{"compound": "hexagonal lanthanum oxide", "space_group": "P-3m1", "system": "Y–N defect pair (YLa–NO)", "method": "r2SCAN", "remark": "the host may rearrange around N_O–Y_La(+4); N_O(+4) may not be converged", "pair binding energy (positive = bound) for N_O^{••••} + Y_La^{×} → (N_O–Y_La)^{••••} [eV]": 0.46}
{"compound": "hafnium oxide (HfO2)", "space_group": "Pca21", "system": "Ti–Sr defect pair (TiHf–SrHf)", "method": "PBE0", "remark": "the host may rearrange around Sr_Hf–Ti_Hf(+1); the host may rearrange around Sr_Hf(+1)", "pair binding energy (positive = bound) for Sr_Hf^{•} + Ti_Hf^{×} → (Sr_Hf–Ti_Hf)^{•} [eV]": 0.68}
{"compound": "alpha-alumina", "space_group": "R-3c", "system": "Zr–N defect pair (ZrAl–NO)", "method": "HSE06", "pair binding energy (positive = bound) for N_O^{•} + Zr_Al^{•} → (N_O–Zr_Al)^{••} [eV]": -0.05, "pair binding energy (positive = bound) for N_O^{×} + Zr_Al^{•} → (N_O–Zr_Al)^{•} [eV]": 0.12, "pair binding energy (positive = bound) for N_O′ + Zr_Al^{•} → (N_O–Zr_Al)^{×} [eV]": 0.94, "pair binding energy (positive = bound) for N_O′ + Zr_Al^{×} → (N_O–Zr_Al)′ [eV]": 0.17, "pair binding energy (positive = bound) for N_O′ + Zr_Al′ → (N_O–Zr_Al)′′ [eV]": -0.55}
{"compound": "α-quartz silica", "system": "F–B defect pair (FO–BSi)", "method": "HSE06", "remark": "B_Si–F_O(-2) has rearranged away from the named sites", "pair binding energy (positive = bound) for n-type limit, E_F = E_c [eV]": -0.91}
{"compound": "monoclinic zirconia", "system": "Si–Sc defect pair (SiZr–ScZr)", "method": "HSE06", "remark": "the host may rearrange around Sc_Zr–Si_Zr(+2); the host may rearrange around Sc_Zr(+1)", "pair binding energy (positive = bound) for Fermi level at the host's own trapped hole's level [eV]": 0.33}
{"compound": "aluminum nitride (AlN)", "system": "Y–Li defect pair (YAl–LiAl)", "method": "HSE06", "remark": "the host may rearrange around Li_Al–Y_Al(+2)", "pair binding energy (positive = bound) for Li_Al^{•} + Y_Al^{•} → (Li_Al–Y_Al)^{••} [eV]": 0.92}
{"compound": "indium phosphide (InP)", "system": "H–S defect pair (H_i–S_P)", "method": "r2SCAN", "pair binding energy (positive = bound) for S_P^{•} + H_i^{•} → (S_P–H_i)^{••} [eV]": -0.40, "pair binding energy (positive = bound) for S_P^{•} + H_i′ → (S_P–H_i)^{×} [eV]": 0.59}
{"compound": "diamond (carbon)", "system": "H–N defect pair (H_i–N_C)", "method": "HSE06", "pair binding energy (positive = bound) for N_C^{•} + H_i^{×} → (N_C–H_i)^{•} [eV]": 1.32, "pair binding energy (positive = bound) for N_C^{×} + H_i^{×} → (N_C–H_i)^{×} [eV]": 3.94}
{"compound": "zincblende Si0.5Ge0.5", "space_group": "F-43m", "system": "C–B defect pair (CSi–BGe), an ordered alloy", "method": "HSE06", "remark": "B_Ge–C_Si(-1) can rearrange into a lower defect; C_Si(0) can rearrange into a lower defect", "pair binding energy (positive = bound) for p-type limit, E_F = E_v [eV]": -0.62, "pair binding energy (positive = bound) for E_F = E_v + E_g/2 [eV]": -0.62, "pair binding energy (positive = bound) for n-type limit, E_F = E_c [eV]": -0.62, "pair binding energy (positive = bound) for neutral pair from neutral constituents [eV]": -0.62}
{"compound": "gallium nitride (GaN)", "system": "Li–Mg defect pair (Li_i–Mg_Ga)", "method": "HSE06", "pair binding energy (positive = bound) for p-type limit, E_F = E_v [eV]": 0.47, "pair binding energy (positive = bound) for E_F = E_v + E_g/2 [eV]": 0.60, "pair binding energy (positive = bound) for n-type limit, E_F = E_c [eV]": 0.60, "pair binding energy (positive = bound) for neutral pair from neutral constituents [eV]": 3.67}
{"compound": "zinc telluride (ZnTe)", "system": "vacancy–Cl defect pair (VZn–ClTe)", "method": "HSE06", "pair binding energy (positive = bound) for Cl_Te^{•} + V_Zn^{×} → (Cl_Te–V_Zn)^{•} [eV]": 0.71, "pair binding energy (positive = bound) for Cl_Te^{•} + V_Zn′ → (Cl_Te–V_Zn)^{×} [eV]": 0.93, "pair binding energy (positive = bound) for Cl_Te^{•} + V_Zn′′ → (Cl_Te–V_Zn)′ [eV]": 1.19}
{"compound": "quartz-type germanium dioxide", "system": "P–F defect pair (PGe–FO)", "method": "HSE06", "remark": "F_O–P_Ge(0) has rearranged away from the named sites", "pair binding energy (positive = bound) for neutral pair from neutral constituents [eV]": 2.19}